DFT results

* Zn2SnGeN4 in Pc: PET-MAD-S 1.6 (machine-learned potential) bulk modulus 161 GPa
* NbOFBr2 in C2: SevenNet-l3i5+D3(BJ) (machine-learned potential) (remark: without LO-TO splitting) highest zone-center phonon frequency 675 cm⁻¹
* CsRb2At3 in P-3m1, +1% biaxial strain in the (0001) plane, other dimensions held: GGA-PBEsol static dielectric constant 6
* Sc2YAlO6 in R-3: OFR2 formation energy -3.4 eV per atom
* TiPd6In in P4/mmm: r²SCAN formation energy -0.6 eV per atom
* Ti3N2O3 in Cmcm: HSE calculated smallest direct gap 2.853 eV
* kotulskite (PdTe), biaxial ε∥ = +1.2%, (10-10) plane: PET-MAD-S 1.6 (machine-learned potential) (remark: without LO-TO splitting) highest zone-center phonon frequency 147 cm⁻¹
* PbCaF4 in P4/mmm: DFT-LDA volume 14 Å³ per atom
* K3Nb2BiO9 in P-3m1: r²SCAN volume 13 Å³ per atom
* SrLaCu2As2 in P-3m1: GGA-PBEsol lowest optical phonon at the zone centre (negative if imaginary) 90.36 cm⁻¹, resistivity from phonons at 300 K (in the basal plane) 38.36 μΩ cm, resistivity from phonons at 300 K (along c) 398.4 μΩ cm, electron-phonon coupling constant λ 0.284, electrons' mean free path at 300 K 5.804 nm
* ZnBiI in Cmcm: r2SCAN+D3(BJ) formation energy -0.4 eV per atom
* Rb2MgCl4 in I4/mmm: GGA-PBEsol mean electronic relative permittivity 2.658, long-wavelength refractive index (mean over directions) 1.630, birefringence (extraordinary less ordinary index) -0.013
* WMnRuAl in F-43m: HSE lowest optical phonon at the zone centre (negative if imaginary) 164.7 cm⁻¹
* Hf2TiSSe5 in Cm, 1.5 GPa: r2SCAN+D3(BJ) longest distance from Se to its first shell of neighbours 2.662 Å, change in volume -4.122 %
* LiFeSn2O6 in R3: WC (remark: not the ground state) net magnetic moment 0.5 μB per atom
* BeAg2SnTe4 in I-4: r²SCAN mean electron effective mass 0.23 electron masses